Calculated properties

Calculations on O-site vacancy in amorphous quaternary In–Sn–Zn–O, In:Sn:Zn = 3:1:2 (22 sampled electron trap sites, EF at the CBM) with HISS (remark: a learned potential made the glass; not checked against measurements) yield a share of sites whose stable charge is +2 of 73 % and a share of sites whose stable charge is 0 of 27 %. With DFT-r2SCAN, we obtain for an O atom (bonded to 2 Ga and 1 Zn; 3.32 Å from the defect) at an O vacancy holding one H (charge +1; as H on metal; the missing O was bonded to 3 Ga; nearest metals Ga at 1.6 Å, Ga at 2.0 Å, Ga at 3.0 Å, Ga at 3.1 Å and Zn at 3.3 Å) in non-crystalline Ga-Zn oxide of metal composition Ga:Zn = 5:1 (remark: such values missed their lab check; a learned potential made the glass; includes a lasting rearrangement of the glass) a quadrupole coupling C_Q of ¹⁷O of 5.35 MHz and a field-gradient asymmetry η of 0.47. With r²SCAN with half a core hole, we obtain for an O atom (neighbours Zn at 2.01 Å (which has 4 O), Zn at 2.02 Å (4 O), In at 2.09 Å (6 O), In at 2.57 Å (6 O)) in low-density a-InGaZnO4 model with ρ = 4.75 g·cm⁻³ (defect-free, melt-quenched sample 7, broadened by 1 eV, energy scale aligned to the experimental peak of ZnO) (remark: not checked against measurements; a learned potential made the glass) a peak cross-section of the O K-edge absorption (1st of 3 peaks) of 1.36 Mb, a peak cross-section of the O K-edge absorption (2nd of 3 peaks) of 1.01 Mb and a peak cross-section of the O K-edge absorption (3rd of 3 peaks) of 0.57 Mb. Calculations on Al(C2H5)3 + CF3 → Al(CH3CH)(C2H5)2 + CHF3 (abstraction, gas phase) with transition-state theory with Eckart tunneling on ωB97M-V//ωB97X-D3(BJ) yield a log10 of the reaction probability per collision (100 °C, high-pressure limit) of -6.6, a log10 of the reaction probability per collision (200 °C, high-pressure limit) of -6.3, a log10 of the reaction probability per collision (300 °C, high-pressure limit) of -6.1 and a log10 of the reaction probability per collision (400 °C, high-pressure limit) of -5.9. With transition-state theory on RPBE with r²SCAN+rVV10's prefactor, we obtain for an isolated cobalt adatom on the (111) surface of iridium subjected to 1.5% tensile biaxial strain (remark: not checked against measurements) a rate per path of hopping in the easiest direction (25 °C) of 1.2e+08 s⁻¹, a rate per path of hopping in the easiest direction (100 °C) of 8.7e+08 s⁻¹, a rate per path of hopping in the easiest direction (250 °C) of 8.6e+09 s⁻¹ and a rate per path of hopping in the easiest direction (400 °C) of 3e+10 s⁻¹. Calculations on an O atom (bonded to 1 Ga and 3 Zn; 3.38 Å from the defect) at an O vacancy (charge +2; the missing O was bonded to 4 Zn; nearest metals Zn at 1.9 Å, Zn at 2.1 Å, Zn at 2.4 Å, Zn at 3.0 Å and Zn at 3.3 Å) in amorphous Ga-Zn oxide (Ga:Zn = 1:2) with HSE06 on r²SCAN geometries (remark: such values missed their lab check; a learned potential made the glass) yield a quadrupole coupling C_Q of ¹⁷O of -1.58 MHz. With DFT-HSE06, we obtain for Ga vacancy near the interface of coherently strained Al0.25Ga0.75N on GaN(0001) (1.0 Å inside GaN from interface 1 (GaN Ga face (0001) against Al0.25Ga0.75N), bonded to 4 N, EF at the top of the GaN valence band, μ_Ga = μ(α-Ga)) (remark: one site in one model; the defect moves or rebonds away from this site; a hybrid's energy for a metal is a doubtful reference; not checked against measurements) a formation energy (charge +3) of 5.34 eV and a formation energy (charge +2) of 6.27 eV. With transition-state theory on HSE06-D3(BJ)//r²SCAN+rVV10, we obtain for the reaction O-H* + GeH4 → O-GeH3* + H2 (first ligand exchange) on hydroxylated α-Al2O3(0001), with 15.3 bridging OH per nm² (1.37 nm² cell) (remark: r2SCAN+rVV10 missed its lab check on barriers) a log10 of the rate constant of crossing the barrier in s⁻¹ (from the adsorbed state, 300 °C) of -6.8 and a log10 of the rate constant of crossing the barrier in s⁻¹ (from the adsorbed state, 400 °C) of -4.2. With LAK on r²SCAN geometries, we obtain for an O atom (bonded to 1 In and 2 Ga; 2.87 Å from the defect) at an O vacancy with one H 2.1 Å away (charge -1; as H on metal; the missing O was bonded to 2 In and 1 Ga; the metals nearest to the vacant site are Ga at 1.6 Å, In at 2.0 Å, In at 2.2 Å, In at 3.7 Å and Ga at 3.7 Å) in amorphous In-Ga oxide (In:Ga = 1:1) (remark: such values missed their lab check; a learned potential made the glass; it may ionize in a larger cell; metals trap two of the electrons, and in HSE06 such forms are almost never as stable as charge +1) a quadrupole coupling C_Q of ¹⁷O of 5.18 MHz. With B2GP-PLYP-D3(BJ)//ωB97X-D3(BJ), we obtain for the electron-induced ion-pair dissociation of gaseous Cr(C2H4)(CO)4 into C2H4⁺ and Cr(CO)4⁻ (remark: not checked against measurements; spin-contaminated) a thermochemical threshold energy at 0 K of 10.12 eV. Calculations on Ge-substituted InAlP2 (P-4m2, 3.12% of In atoms replaced, dopant density 3.4×10²⁰ cm⁻³) (ordered alloy, periodically repeated neutral dopants, lattice constants fixed at the undoped r2SCAN values, no SOC) with DFT-r2SCAN (remark: not checked against measurements) yield a computed mean energy of the minority-spin impurity band in the gap (above the valence band edge) of 1.82 eV, a computed bottom of the minority-spin impurity band in the gap (above the valence band edge) of 1.53 eV, a computed top of the minority-spin impurity band in the gap (above the valence band edge) of 1.93 eV, a filling of the minority-spin impurity band in the gap of 15 %, a share on Ge of the minority-spin impurity band in the gap of 25 % and a share on Ge's neighbors of the minority-spin impurity band in the gap of 36 %. Calculations on Nb on Al's site in Ga3AlP4 (P-43m) (an ordered alloy) with DD-RSH-CAM yield a distance from the Nb atom to its nearest neighbour, P (charge -1) of 2.44 Å and a displacement of the Nb atom from the lattice site (charge -1) of 0.14 Å. Calculations on interstitial Cl in amorphous In-Ga-Zn oxide (In:Ga:Zn = 2:3:1) (mean over sites) with DD-PBE0 + transition-state theory with r²SCAN prefactors (remark: a learned potential made the glass; not checked against measurements; a lower hop is often missed; one hop doesn't show how mobile it is) yield a log10 of the lowest-barrier hop's rate per second (charge -1, Cl moves to another place, at 100 °C) of -2.4, a log10 of the lowest-barrier hop's rate per second (charge -1, Cl moves to another place, at 250 °C) of 2.0 and a log10 of the lowest-barrier hop's rate per second (charge -1, Cl moves to another place, at 400 °C) of 4.4. With ωB97M-V/SMD//B3LYP-D4, we obtain for the cleavage of the Ti-O bond in Ti(OSiH3)2(OH)-OSiH3 (a model cluster for Ti silicate) by aqueous H3PO4 (with 3 extra explicit water molecules and 1 M etchant, route where the new group first attaches to the metal) (remark: this method missed its lab check; rough, as its top isn't a saddle; the metal has fewer neighbors than in many solids, so may react far more easily than its film; the metal may hold too few waters; ωB97M-V's barriers on metals are below measured ones; forms with a further bridge, which can be much lower, were left out) a Gibbs energy barrier at 25 °C (largest rise from the reactants or any minimum reached first) of 53.0 kJ/mol and a log10 of the Eyring rate per bond in s⁻¹ (25 °C, 1 mol/L of etchant) of 3.5. With DFT-HSE06, we obtain for Pb on Mg's site in MgAl2O4 spinel (Fd-3m) (remark: spin-orbit coupling matters here, and is left out; the host's gap may be too narrow) a transition level above valence band (+2/+1) of 2.60 eV, a transition level below conduction band (+2/+1) of 4.58 eV, a transition level above valence band (+1/0) of 3.32 eV and a transition level below conduction band (+1/0) of 3.86 eV. With a mean-field microkinetic model on rev-vdW-DF2 (worse than guessing on published processes), we obtain for two-step (AB) thermal ALD of Mo on single-crystal Mo(111), A = MoF6, B = NH3 (doses: 10 Pa for 2 s then 100 Pa for 10 s, with 5 s purges) (remark: this model missed its lab check; saturation is unsure, as dense layers rebuild the surface; no growth of Mo, with solid MoN favoured; that may be false, as this functional puts deposition too far uphill) a net Mo growth per cycle (100 °C) of 0.00 atoms/nm² and a net Mo growth per cycle (200 °C) of -0.0092 atoms/nm². With r²SCAN on HSE06 geometries, we obtain for Cd on Ga's site next to In on Ga's site in wurtzite GaN (P63mc) (charge 0, spin 1/2, about Cs symmetry, nucleus: Ga with 4 N at 1.89 to 1.95 Å, 3.91 Å from the atom with the most spin, mean of 2 alike) (remark: the isotropic part lacks core polarization; in a test radical the isotropic part was over 25% off the all-electron value) an isotropic ⁶⁹Ga hyperfine coupling a of -32.9 MHz and an axial ⁶⁹Ga hyperfine coupling b (A∥ = a + 2b) of -0.85 MHz. With G0W0@r²SCAN + r²SCAN relaxation energies, we obtain for the H_{P} defect in Al3InP4 (P-43m, no. 215) (ordered alloy) (remark: a charge may not be stable; the host's gap may be too narrow; not converged with the cell's size; not checked against measurements) a transition level above valence band (-1/-2) of 2.46 eV. With rev-vdW-DF2, we obtain for loss of one Cl from surface-bound AlCpCl2, with AlCpCl and Cl both left adsorbed, on Al/Ru-terminated RuAl(110) (remark: this method puts whole depositions too far uphill; an adsorbate's ring lies on the surface, and has nearly left its metal) a reaction energy (each species adsorbed separately) of 0.29 eV. Calculations on the reaction Si-N + CH3OH → Si-OCH3 + H-N of one molecule with one Si-N bond in Si40O40N18C10H14 model of amorphous SiOCN with 11 at.% hydrogen (one site chosen for a low TS energy: bond length 1.74 Å, Si under attack bound to 1 O and 3 N, departing N bound to 3 Si at 110° and 115° from the bond) with rev-vdW-DF2 on r²SCAN+rVV10 geometries (remark: not checked against measurements; the glass is a bond-switching model) yield an energy of the molecule beside the bond before it reacts (relative to the free gas and the empty glass) of -0.75 eV. With r²SCAN on HSE06 geometries, we obtain for C_{O}–C_{O} in HfO4Zr (Pc, no. 7) (polar orthorhombic phase, Hf and Zr in alternate (001) planes, charge -1, spin 1/2, on the O site with 2 Hf and 2 Zr at a mean 2.19 Å and the O site with 2 Hf and 2 Zr at a mean 2.19 Å, about C1 symmetry, nucleus: C with 1 C at 1.46 Å, 2 Zr at 2.19 to 2.21 Å and 2 Hf at 2.33 to 2.56 Å, part of the defect and with the most spin) (remark: this charge is never the stable one; in a test radical the isotropic part was over 25% off the all-electron value) an isotropic ¹³C hyperfine coupling a of 54.2 MHz and an axial ¹³C hyperfine coupling b (A∥ = a + 2b) of 37.6 MHz. With DFT-r2SCAN, we obtain for a free-standing 0.42 nm thick (110) film of Al3Zr (I4/mmm, no. 139) (D0_23 structure, 3-layer slab, both surfaces Al-terminated) (remark: partly reconstructed from the ideal cut) a relaxed interlayer spacing (layers 1 and 2 from the top) of 1.306 Å and a relaxed interlayer spacing (layers 2 and 3 from the top) of 1.306 Å. Calculations on the gas-phase dissociation CrCp(CO)2(NO)⁺ → CrCp(CO)(NO) + CO⁺ with ωB97M-V//ωB97X-D3(BJ) (remark: not checked against measurements; the double hybrid and the other functionals disagree; spin-contaminated) yield a dissociation energy at 0 K of 8.30 eV. With optB88-vdW on rev-vdW-DF2 geometries, we obtain for an ordered monolayer of the amine C4H11N (R-NH2 → RNH2*, R = butyl) on bare CoSi2(111), ending in a Si-Co-Si trilayer (remark: this kind of calculation missed its lab check; at one density or more, not every molecule is bonded to the surface) a packing density with the lowest energy per molecule (out of 3.28, 4.1 and 5.47) of 3.28 molecules/nm².